{"compound": "HfZrO4", "space_group": "Pc", "system": "Mg on Hf's site next to W on Hf's site, polar orthorhombic phase, Hf and Zr in alternate (001) planes, charge +1, spin 1/2, about C1 symmetry, nucleus: Zr with 7 O at 2.02 to 2.28 Å, 2.28 Å from the atom with the most spin", "method": "PBEsol on HSE06 geometries", "remark": "the isotropic part is numerically unsure by about 3 MHz; the isotropic part lacks core polarization", "isotropic ⁹¹Zr hyperfine coupling a [MHz]": 8.68}
{"compound": "monoclinic O2Zr", "system": "Ni_Zr, charge -2, spin 1, about C1 symmetry, nucleus: Zr with 7 O at 1.97 to 2.33 Å, 3.8 Å from the atom with the most spin", "method": "PBEsol on HSE06 geometries", "remark": "hardly checked against measurements for such a metal; the isotropic part is numerically unsure by about 3 MHz; the isotropic part lacks core polarization", "isotropic ⁹¹Zr hyperfine coupling a [MHz]": -6.97}
{"compound": "AlN", "system": "Mg_Al-Zr_Al, charge -1, spin 1/2, about Cs symmetry, nucleus: Zr with 5 N at 1.99 to 2.73 Å, part of the defect and with the most spin", "method": "r2SCAN on HSE06 geometries", "remark": "hardly checked against measurements for such a metal; much of the isotropic part may be the PAW potential's error; the isotropic part is numerically unsure by about 3 MHz; the orbital term is left out, and may be large; the isotropic part lacks core polarization; in a test radical the isotropic part was over 25% off the all-electron value", "isotropic ⁹¹Zr hyperfine coupling a [MHz]": 79.5}
{"compound": "monoclinic HfO2", "space_group": "P21/c", "system": "Sr on Hf's site next to Zr on Hf's site, charge -1, spin 1/2, about C1 symmetry, nucleus: Zr with 7 O at 1.94 to 2.29 Å, part of the defect, 3.84 Å from the atom with the most spin", "method": "r2SCAN on HSE06 geometries", "remark": "the isotropic part is numerically unsure by about 3 MHz; the isotropic part lacks core polarization; in a test radical the isotropic part was over 25% off the all-electron value", "isotropic ⁹¹Zr hyperfine coupling a [MHz]": 0.13}
{"compound": "ZrSiO4", "space_group": "I41/amd", "system": "P on Si's site next to interstitial H, charge -1, spin 1/2, about C1 symmetry, nucleus: Zr with 8 O at 2.20 to 2.36 Å, with the most spin", "method": "DD-PBE0 on HSE06 geometries", "remark": "hardly checked against measurements for such a metal; this charge is never the stable one; much of the isotropic part may be the PAW potential's error; the isotropic part is numerically unsure by about 3 MHz; the orbital term is left out, and may be large; the isotropic part lacks core polarization", "isotropic ⁹¹Zr hyperfine coupling a [MHz]": 181}
{"compound": "cubic O3Y2", "system": "Ca_Y-Zr_Y, charge -1, spin 1/2, on the Y site with 6 O at a mean 2.28 Å and the Y site with 6 O at a mean 2.28 Å, about C1 symmetry, nucleus: Zr with 6 O at 2.14 to 2.29 Å, part of the defect and with the most spin", "method": "DD-PBE0 on HSE06 geometries", "remark": "hardly checked against measurements for such a metal; the isotropic part is numerically unsure by about 3 MHz; the isotropic part lacks core polarization", "isotropic ⁹¹Zr hyperfine coupling a [MHz]": -14.6}